orthorhombic SrAgPuS3 in No. 63 by r²SCAN => m*_h,a 0.41 mₑ, b-axis hole effective mass 1.9 mₑ, hole eff. mass (c direction) 3.2 mₑ